HSE predicts that Pt on a lattice site next to Se on a lattice site in silicon (charge 0, spin 1, about C3v symmetry, nucleus: Pt with 3 Si at 2.31 to 2.32 Å and 1 Se at 2.50 Å, part of the defect and with the most spin) (remark: transition-metal guests' couplings missed their lab check; the ground state is unsure; sensitive to the k-mesh; much of the isotropic part may be the PAW potential's error; rough, as it's sensitive to the k-mesh; the orbital term is left out, and may be large) has an isotropic ¹⁹⁵Pt hyperfine coupling constant A_iso of -328 MHz.